First-principles data

| formula | space group | system | method | remark | result |
|---|---|---|---|---|---|
| CsMgTlF₄ | I4mm, no. 107 | - | GGA-PBEsol | - | frequency of the lowest Γ-point optical mode (negative values denote imaginary frequencies) 39.23 cm⁻¹; direction-averaged optical dielectric constant 2.858; zero-frequency electronic refractive index (directional average) 1.691; birefringence Δn (n_e − n_o) -0.062 |
| BeTe | F-43m, no. 216 | [110]–[001] shear strain: +1.12% | GGA-PBEsol | - | frequency of the lowest Γ-point optical mode (negative values denote imaginary frequencies) 468.6 cm⁻¹; lattice thermal conductivity at room temperature, averaged over x, y and z 84.90 W/m·K; average κ_L at room temperature (isotopically pure) 174.0 W/m·K |
| TaMo₈ | I4/mmm, no. 139 | [001]–[100] shear strain: +1.5% | GGA-PBEsol | - | frequency of the lowest Γ-point optical mode (negative values denote imaginary frequencies) 127.3 cm⁻¹ |
| Y₂NiZnSi₂ | Pmm2, no. 25 | at p = 5 GPa | PET-OMat-S (machine-learned potential) | doubtful: it relaxed to a cell whose proportions differ from the given one's by over 8% | frequency of the lowest Γ-point optical mode (negative values denote imaginary frequencies) 124.5 cm⁻¹ |